Computed values

| Formula | Theory | net magnetic moment μ [μB/atom] |
|---|---|---|
| verbeekite (palladium diselenide) | r²SCAN+rVV10 | 0.00 |